Calculated properties

Calculations on low-density a-InGaZnO₄ (5.53 g/cm³) with interstitial H (charge state +1, H forms a hydroxyl on an O with two Zn neighbours (2.03, 2.06 Å) and one In (2.47 Å), nearest other O 2.88 Å from H) with r²SCAN (remark: a learned potential made the glass; this method's wavenumbers just missed their lab check) yield a harmonic O-H stretching frequency of 3730 1/cm, an oxygen–hydrogen bond length of 0.968 Å and a Bader net charge on hydrogen of 0.57 e.